Crystal	Case	Method	Remark	Nuclear quadrupole coupling constant C_Q of ⁶⁷Zn [MHz]	Quadrupolar asymmetry parameter η$_{Q}$
a-InGaZnO$_{4}$ (low density, 5.53 g/cc)	Zn atom (bonded to 4 O; 3.59 Å from the defect) at an O vacancy (charge 0; the missing O was bonded to 2 In and 2 Zn; nearest metals In at 1.6 Å, In at 1.9 Å, Zn at 2.4 Å, Zn at 3.1 Å and Ga at 3.6 Å)	r2SCAN	such values missed their lab check; a learned potential made the glass	36.6	0.20